Mg31Zn8GeO40 [P4/m, No. 83], point defect H_i / r²SCAN, against HSE06's band edges / EC − ED 1.05 eV / acceptor level position above Ev 1.87 eV / depth of the defect's deepest level from the nearer band edge 1.05 eV / E_f(H_i⁺, EF = E_VBM) 1.22 eV
CuHgAlTe3 [C2221], interstitial H / r²SCAN+rVV10, against HSE06's band edges / EC − ED 0.84 eV / acceptor level position above Ev 0.47 eV / depth of the defect's deepest level from the nearer band edge 0.47 eV / E_f(H_i⁺, EF = E_VBM) 1.26 eV
Y2CF2 [P-3m1, No. 164], point defect H_i / r²SCAN, against HSE06's band edges / EC − ED 0.33 eV / acceptor level position above Ev 1.62 eV / depth of the defect's deepest level from the nearer band edge 0.33 eV / E_f(H_i⁺, EF = E_VBM) -0.70 eV
Ca2Ga2O5 [Ima2, No. 46], point defect Fe_Ga / r²SCAN, against HSE06's band edges / EC − ED 2.55 eV / depth of the defect's deepest level from the nearer band edge 1.47 eV / acceptor level position above Ev 3.44 eV
rubidium orthovanadate (Rb3VO4) [Pnma, No. 62], point defect H_i / r²SCAN, against HSE06's band edges / EC − ED 1.77 eV / acceptor level position above Ev 3.74 eV / depth of the defect's deepest level from the nearer band edge 1.77 eV / H⁺ interstitial formation energy at the top of the valence band (chemical potential from H2 gas) -1.99 eV
half-Heusler ScRhTe, point defect H_i / r²SCAN, against HSE06's band edges / EC − ED 0.72 eV / acceptor level position above Ev 0.27 eV / depth of the defect's deepest level from the nearer band edge 0.27 eV / H⁺ interstitial formation energy at the top of the valence band (chemical potential from H2 gas) 1.72 eV
NaInTe2 [I4/mcm], interstitial H / r²SCAN+rVV10, against HSE06's band edges / EC − ED 0.07 eV / acceptor level position above Ev 1.28 eV / depth of the defect's deepest level from the nearer band edge 0.07 eV / E_f(H_i⁺, EF = E_VBM) 0.81 eV
BaLaAlTiO6 [P42/mmc, No. 131], point defect Na_i / r²SCAN, against HSE06's band edges / EC − ED 0.64 eV / depth of the defect's deepest level from the nearer band edge 0.64 eV